rhombohedral ordered Ba₀.₈Ca₀.₂Se (R3̄m, #166) by HSE06 -> softest optical mode frequency at q = 0 (negative if unstable) 40.33 cm-1
trigonal BaMg₅P₄ (P3̄m1, #164) by PBEsol -> softest optical mode frequency at q = 0 (negative if unstable) 74.72 cm-1, average electronic part of the relative permittivity 9.165, long-wavelength refractive index n∞ averaged over polarisation directions 3.027
trigonal discandium carbide (P3̄m1, #164), +0.5% (0001) biaxial strain by PET-OMat-S (machine-learned potential) -> softest optical mode frequency at q = 0 (negative if unstable) 198.2 cm-1
rhombohedral In₂O₆Zn₃ (R3m, #160), +3% (0001) biaxial strain by PBEsol -> softest optical mode frequency at q = 0 (negative if unstable) 55.01 cm-1
monoclinic AgCaLaTe₃ (P2₁/m, #11) by PBEsol -> softest optical mode frequency at q = 0 (negative if unstable) 35.74 cm-1
monoclinic Ca₂FN₂ (C2/c, #15), +2% (001) biaxial strain by PET-OMat-S (machine-learned potential) -> softest optical mode frequency at q = 0 (negative if unstable) 129.0 cm-1
MgBiSbF8 (Cm) by PET-MAD-S 1.6+D3(BJ) (machine-learned potential) -> softest optical mode frequency at q = 0 (negative if unstable) 89.52 cm-1
hexagonal diamond silicon (P6₃/mmc, #194), -2% (112̄0) biaxial strain by SCC-DFTB (tight binding) -> softest optical mode frequency at q = 0 (negative if unstable) 117.9 cm-1